Simulation summary

- BaPtO2 (Cmcm, orthorhombic): r2SCAN meta-GGA (remark: has imaginary modes) softest phonon mode frequency (negative if unstable) -56 cm⁻¹, maximum phonon frequency 562 cm⁻¹
- Ag6MgS4 (P4_2/nmc, tetragonal): r2SCAN meta-GGA (remark: has imaginary modes) softest phonon mode frequency (negative if unstable) -48 cm⁻¹, maximum phonon frequency 398 cm⁻¹, ω_LO,max at Γ 398 cm⁻¹
- Y3AsO7 (Cmcm): r2SCAN meta-GGA (remark: has imaginary modes) softest phonon mode frequency (negative if unstable) -31 cm⁻¹, maximum phonon frequency 751 cm⁻¹
- SiO2 (Ibam): r2SCAN meta-GGA (remark: has imaginary modes) softest phonon mode frequency (negative if unstable) -45 cm⁻¹, maximum phonon frequency 1274 cm⁻¹, ω_LO,max at Γ 1274 cm⁻¹
- Ba3EuTa2O9 (P-3m1, trigonal): r2SCAN meta-GGA (remark: has imaginary modes) softest phonon mode frequency (negative if unstable) -87 cm⁻¹
- TlCdZrF7 (Cmcm, orthorhombic): r2SCAN meta-GGA (remark: has imaginary modes) softest phonon mode frequency (negative if unstable) -44 cm⁻¹, maximum phonon frequency 593 cm⁻¹, ω_LO,max at Γ 592 cm⁻¹
- Ca3TaO6 (R-3, rhombohedral): r2SCAN meta-GGA (remark: has imaginary modes) softest phonon mode frequency (negative if unstable) -23 cm⁻¹
- SrVOF5 (Pbcm, orthorhombic): r2SCAN meta-GGA (remark: has imaginary modes) softest phonon mode frequency (negative if unstable) -35 cm⁻¹, maximum phonon frequency 1101 cm⁻¹, ω_LO,max at Γ 1101 cm⁻¹
- Ag4MgO6 (R-3m): r2SCAN meta-GGA (remark: has imaginary modes) softest phonon mode frequency (negative if unstable) -22 cm⁻¹
- K3Nb3O6(BO3)2 (P-62m, hexagonal): r2SCAN meta-GGA (remark: has imaginary modes) softest phonon mode frequency (negative if unstable) -140 cm⁻¹, maximum phonon frequency 1408 cm⁻¹, ω_LO,max at Γ 1408 cm⁻¹
- CdC10N2H8Br2 (Cmmm, orthorhombic): r²SCAN+rVV10 (remark: has imaginary modes) softest phonon mode frequency (negative if unstable) -87 cm⁻¹, maximum phonon frequency 3205 cm⁻¹, ω_LO,max at Γ 3205 cm⁻¹
- FeSb(PO4)2 (P2_1/m, monoclinic): r²SCAN+U+rVV10 (remark: has imaginary modes) softest phonon mode frequency (negative if unstable) -25 cm⁻¹, maximum phonon frequency 1205 cm⁻¹, ω_LO,max at Γ 1204 cm⁻¹